We ran CCSD(T)//PBE0-D3(BJ) on the gas-phase reaction SiH3(OH) → SiH3 + OH (remark: not checked against measurements) and found that its BDE_298 is 511.7 kJ/mol.
We ran RPBE//r²SCAN+rVV10 on hydroxylated monoclinic ZrO2(-111), with 4.5 bridging OH per nm², after adsorbing 1.5 HF per nm² (1.33 nm² cell) (remark: a rebuilt layer, which a real surface needn't reach) and found that its shift of the vacuum level from the unmodified surface, relative to the potential deep in the slab is 0.09 eV.
We ran optB88-vdW//rev-vdW-DF2 on Sc(cyclo[C(CH2)CHCHCHCH])(MeCp) adsorbed on Al/Sc-terminated Al3Sc(111) (remark: the same calculation in rev-vdW-DF2 missed its lab check) and found that its ΔE_f (vs. Sc(s), CH₄(g), H₂(g)) is 9.29 eV.
We ran scalar-relativistic MP2 on an isolated Al⁰–Ca⁰ atom pair (lowest-energy state found, zero impact parameter, as a function of c.m. collision energy) (remark: not checked against measurements) and found that its internuclear separation at closest approach for E = 1000 eV is 0.4257 Å and its internuclear separation at closest approach for E = 3000 eV is 0.2641 Å.
We ran PBE0-D3(BJ)//ωB97X-D3(BJ) on the gas-phase dissociation SiH2(NHtBu)2 → SiH2(NHtBu) + NHtBu (remark: not checked against measurements) and found that its bond cleavage energy at 0 K is 4.08 eV.
When polar orthorhombic (Pca21) Hf₀.₅Zr₀.₅O₂ (epitaxially strained to the (111) plane of the polar phase at -2% biaxial strain, in its own lowest-energy orientation, single Hf₁₆Zr₁₆O₆₄ SQS) is calculated with HSE06 on r²SCAN+rVV10 geometries (remark: not checked against measurements), the energy difference from the polar Pca2_1 film, E − E_film(Pca2_1) is -0.4 meV per formula unit.
When Hf₀.₅Zr₀.₅O₂ (polar orthorhombic Pca2₁) doped with Ca on 3.12% of the cation sublattice and charge-balanced by vacancies on 1.56% of O sites (biaxially strained (-3%) (111) film, single Zr₁₆Hf₁₅CaO₆₃ SQS, coherent polarization reversal through the tetragonal structure) is calculated with r²SCAN (remark: not checked against measurements), the activation barrier for ferroelectric switching is 33.5 meV per formula unit, the E_reversed − E_initial (dopants fixed in place) is 27.2 meV per formula unit and the half of the polarisation reversal 2P_s along the c-axis is 50.0 μC/cm².
When Cl substituting for Ti at the coincidence interface of C54 TiSi2(001) with bcc Ta(110) (area per solute atom 1.18 nm², surface unit cell ratio 6:15, rotation angle 10.7°, Ta strain 1.6% and 0.2%, axis convention a < b < c) is calculated with PBEsol (remark: the same calculation in r2SCAN missed its lab check; an idealized interface, with no sites tried inside the Ta; the conductor would break within itself first), the ΔW_sep per solute atom (Rice-Wang), solute on the Ta fracture surface, negative for embrittlement is -3.60 eV.